Computed values

HfO₂ (amorphous, initially bare) after HBr adsorption to a surface coverage of 5.0 per square nanometer, 1.20 nm² surface cell by r²SCAN+rVV10 (remark: a rebuilt layer, which a real surface needn't reach; one patch of a glass that a learned potential made) → highest occupied level of the slab's upper half (relative to vacuum) -7.22 eV, lowest unoccupied level of the slab's upper half (relative to vacuum) -3.44 eV